Simulation summary

With HSE06-D3(BJ)//r2SCAN+rVV10, we obtain for the reaction O-In(NMe2)2* + H2O → O-In(NMe2)(OH)* + HNMe2 (co-reactant's ligand exchange; following O-H* + In(NMe2)3 → O-In(NMe2)2* + HNMe2; the grafted In is bonded to one O and one OH of the surface) on hydroxylated rutile SnO2(110) with 4.7 terminal OH and 4.7 bridging OH per nm² (lateral cell area of 1.29 nm²) (remark: not checked against measurements; sensitive to the slab's thickness; the starting fragment isn't quite the equation's) a binding energy before reaction (negative if bound) of -0.89 eV, a reaction energy with both reactants and products at infinite separation of -0.19 eV, an E(separated products, best site found) − E(separated reactants) of -0.27 eV, an energy change from separated reactants to products still adsorbed on the surface of -1.00 eV and a desorption energy E_des (gaseous product) of 0.80 eV. With rev-vdW-DF2//r2SCAN+rVV10, we obtain for the etch step (*Ge)2(*SiH)Ge• + CH3F(g) → (*Ge)2(*SiH)GeF + CH3(g) (the dangling bond taking F from CH3F) on H-terminated Si0.5Ge0.5(100)-(2×1) with one H per dimer atom (1.22 nm² slab model) (remark: not checked against measurements; one random arrangement of the alloy) a binding energy of the reactant to the surface (negative if bound) of -0.22 eV, an E_rxn (non-interacting products minus non-interacting reactants) of 0.18 eV, a relative energy of the adsorbed product state (separated reactants = 0) of 0.05 eV and a desorption energy E_des of the volatile product of 0.13 eV. With ωB97M-V//r2SCAN+rVV10, we obtain for the ligand transfer F* + SnCl4 → Cl* + SnFCl3, which hands Cl to a top Si atom (originally bonded to 3 O and 1 F) on SiO2(101) (α-cristobalite) with 4.9 F nm⁻² (A = 1.63 nm² per surface cell) (remark: not checked against measurements) an initial-state adsorption energy E_ads (negative values indicate binding) of -0.40 eV, an energy of the separated products relative to the separated reactants of 0.86 eV, a reaction energy with products still adsorbed, relative to the separated reactants of 0.40 eV and a desorption energy of the product molecule of 0.46 eV. With RPBE//r2SCAN+rVV10, we obtain for the reaction Ga(C2H5)3(g) → Ga(C2H5)2* + C2H5* (dissociative adsorption; Ga(C2H5)2 goes to the N atom and C2H5 to the In atom) at two bonded surface atoms (bare In and bare N) on clean InN(11-20) surface (lateral cell area of 1.40 nm²) (remark: not checked against measurements) a binding energy before reaction (negative if bound) of -0.34 eV and a reaction energy with the separated reactants as the zero of energy, to the product of -0.57 eV. With HSE06-D3(BJ)//r2SCAN+rVV10 with a ωB97M-V cluster correction, we obtain for the etch step (*Ge)2GeBr2 + HBr(g) → (*Ge)GeBr3 + *GeH (HBr breaking the Ge-Ge back bond; once the site has reacted with 1 HBr) on Ge(111) surface with each topmost Ge atom bonded to one H atom (1.25 nm² slab model) (remark: not checked against measurements) a binding energy of the reactant to the surface (negative if bound) of -0.26 eV and a product energy minus the sum of the isolated reactant energies of -0.12 eV. With r2SCAN+rVV10, we obtain for the reaction O-H* + ZrCp(NMe2)3 → O-Zr(C5H5)(NMe2)2* + HNMe2 (first ligand exchange) on hydroxylated m-ZrO2(-111) (2.3 terminal OH, 2.3 bridging OH and 2.3 H2O per nm²) (lateral cell area of 1.33 nm²) (remark: not checked against measurements) a binding energy before reaction (negative if bound) of -1.10 eV, a reaction energy with both reactants and products at infinite separation of -1.64 eV, an E(separated products, best site found) − E(separated reactants) of -1.69 eV and an energy change from separated reactants to products still adsorbed on the surface of -1.35 eV. With RPBE//r2SCAN+rVV10, we obtain for the reaction ZnEt2 → ZnEt* + Et* (dissociative adsorption) on adsorbate-free Al(111) (lateral cell area of 1.10 nm²) (remark: not checked against measurements) a binding energy before reaction (negative if bound) of 0.33 eV and a reaction energy with the separated reactants as the zero of energy, to the product of -0.16 eV. Calculations on the etch step (*Si)2(*SiI)SiI + I(g) → Si-I-Si, with the radical bridging the two atoms whose bond has parted (I• breaking the Si-Si back bond) on Si(100)-(2×1) passivated with one I per dimer atom (two per dimer) (A = 1.18 nm² per surface cell) with rev-vdW-DF2//r2SCAN+rVV10 (remark: not checked against measurements; includes the strain of a crowded layer; without the halogen atom's spin-orbit coupling) yield an initial-state adsorption energy E_ads (negative values indicate binding) of -0.63 eV. With RPBE//r2SCAN+rVV10, we obtain for the etch step CH2F2(g) → CH2F (on 1 Al and 1 O) + F (on 1 Al) (CH2F2 breaking its C-F bond) on bare (1-102) surface of α-Al2O3 (1.22 nm² slab model) (remark: not checked against measurements) a binding energy of the reactant to the surface (negative if bound) of -0.01 eV and a product energy minus the sum of the isolated reactant energies of -1.10 eV. Calculations on the reaction O-InMe2* + H2O2 → O-InMe(OMe)* + H2O (oxidant's insertion; following O-H* + InMe3 → O-InMe2* + CH4; the grafted In is bonded to one O and one OH of the surface) on bixbyite In2O3(111) ALD starting surface with 3.4 bridging hydroxyls (OH) per nm² (lateral cell area of 1.78 nm²) with r2SCAN+rVV10 (remark: not checked against measurements) yield a binding energy before reaction (negative if bound) of -1.50 eV and an E(separated products, best site found) − E(separated reactants) of -3.32 eV. Calculations on the reaction AsH2C(CH3)3(g) → AsHC(CH3)3* + H* (dissociative adsorption; AsHC(CH3)3 goes to the Ga atom and H to the P atom) at the two atoms of one dimer (bare Ga and bare P) on GaP(001)-2×4 mixed-dimer surface, clean (lateral cell size 2.36 nm²) with r2SCAN+rVV10 (remark: not checked against measurements) yield an initial-state adsorption energy ΔE_ads (negative if energetically favourable) of -0.91 eV and an E_rxn of the product vs. separated reactants of -1.16 eV. Calculations on the reaction H(g) + Cl* → HCl(g) (abstraction by a radical) at a surface Si atom on otherwise H-terminated 3C-SiC(001)-(2×1) surface (neighbouring Si capped by H, 1.52 nm² simulation cell) with r2SCAN+rVV10 (remark: not checked against measurements) yield a binding energy before reaction (negative if bound) of -0.07 eV, a reaction energy with both reactants and products at infinite separation of -0.11 eV, an energy change from separated reactants to products still adsorbed on the surface of -0.22 eV and a desorption energy E_des (gaseous product) of 0.11 eV. With HSE06-D3(BJ)//r2SCAN+rVV10, we obtain for the reaction In(CH3)3(g) → In(CH3)2* + CH3* (dissociative adsorption; In(CH3)2 goes to the As atom and CH3 to the Ga atom) at the two atoms of one dimer (bare Ga and bare As) on bare GaAs (001) face with the α variant of the centered 4×4 reconstruction (mid-block dimer, 1.28 nm² periodic cell) (remark: not checked against measurements) a binding energy before reaction (negative if bound) of -0.76 eV. With HSE06-D3(BJ)//r2SCAN+rVV10, we obtain for the ligand transfer F* + TiCl4 → Cl* + TiFCl3, which hands Cl to a top La atom (originally bonded to 9 F; already with 2 Cl in place of as many F) on (0001) surface of LaF3 (A = 1.33 nm² per surface cell) (remark: not checked against measurements) an initial-state adsorption energy E_ads (negative values indicate binding) of -1.41 eV. With RPBE//r2SCAN+rVV10, we obtain for the reaction PH2C(CH3)3(g) → PHC(CH3)3* + H* (dissociative adsorption; PHC(CH3)3 goes to the In atom and H to the As atom) at a threefold atom at the trench's edge and the dimer atom that it bears (bare In and bare As) on clean InAs(001)-β2(2×4) (2.96 nm² cell) (remark: not checked against measurements) a binding energy before reaction (negative if bound) of -0.19 eV and a reaction energy with the separated reactants as the zero of energy, to the product of 0.36 eV. With r2SCAN+rVV10, we obtain for the ligand transfer O* + BF3 → O-BF2* + F*, which hands F to a top Ti atom (originally bonded to 5 O) on pristine rutile TiO2(110) (A = 1.15 nm² per surface cell) (remark: not checked against measurements; sensitive to the slab's thickness) an initial-state adsorption energy E_ads (negative values indicate binding) of -1.14 eV, a reaction energy with the separated reactants as the zero of energy of -1.52 eV and a lowest reaction energy found among the sites, separated reactants to product of -1.58 eV. With HSE06-D3(BJ)//r2SCAN+rVV10, we obtain for the reaction ZrCl4 → ZrCl3* + Cl* (dissociative adsorption) on bare β-Si3N4(0001) (1.50 nm² cell) (remark: not checked against measurements) an initial-state adsorption energy ΔE_ads (negative if energetically favourable) of -6.50 eV and a ΔE_rxn relative to the separated reactants, best site found of -6.91 eV. Calculations on the reaction NH3(g) + Cl* → NH2* + HCl(g) (exchange with a surface group; the molecule's H atom bonds to the surface group's Cl atom, and the rest of the molecule stays on the surface) at a surface Ga atom on otherwise clean GaN(11-20) (a neighbouring N bears H, 1.14 nm² cell) with rev-vdW-DF2//r2SCAN+rVV10 (remark: not checked against measurements) yield an initial-state adsorption energy ΔE_ads (negative if energetically favourable) of -1.82 eV and an E_rxn (non-interacting reactants to non-interacting products) of 0.84 eV. With HSE06-D3(BJ)//r2SCAN+rVV10, we obtain for the ligand transfer F* + In(CH3)3 → CH3* + InF(CH3)2, which hands CH3 to a top Al atom (originally bonded to 4 F and 2 O) on a-AlOF (A = 1.39 nm² per surface cell) (remark: not checked against measurements; one site of one small amorphous model; the starting site has a lower form) an initial-state adsorption energy E_ads (negative values indicate binding) of -1.53 eV, an energy of the separated products relative to the separated reactants of 0.92 eV, a reaction energy with products still adsorbed, relative to the separated reactants of -0.06 eV and a desorption energy of the product molecule of 0.97 eV. Calculations on the ligand transfer F* + Hhfac → hfac* + HF, which hands hfac to a top Sn atom (originally bonded to 6 F) on SnF4(001) (1.65 nm² cell) with RPBE//r2SCAN+rVV10 (remark: not checked against measurements) yield an initial-state adsorption energy E_ads (negative values indicate binding) of 0.27 eV, an energy of the separated products relative to the separated reactants of 1.02 eV, a reaction energy with products still adsorbed, relative to the separated reactants of 1.18 eV and a desorption energy of the product molecule of -0.16 eV. With HSE06-D3(BJ)//r2SCAN+rVV10, we obtain for the reaction H2O(g) → OH* + H* (dissociative adsorption; OH goes to the Ga atom and H to the Sb atom) at two bonded surface atoms (bare Ga and bare Sb) on clean GaSb(110) surface (lateral cell area of 1.58 nm²) (remark: not checked against measurements) a binding energy before reaction (negative if bound) of -0.79 eV and a reaction energy with the separated reactants as the zero of energy, to the product of 0.10 eV. With ωB97M-V//r2SCAN+rVV10, we obtain for the ligand transfer F* + SnCl2 → Cl* + SnFCl, which hands Cl to a top Li atom (originally bonded to 5 F) on (100) surface of LiF (A = 1.18 nm² per surface cell) (remark: not checked against measurements) an initial-state adsorption energy E_ads (negative values indicate binding) of -0.99 eV and a reaction energy with the surface in its lowest-energy configuration found, separated reactants to separated products of 0.50 eV.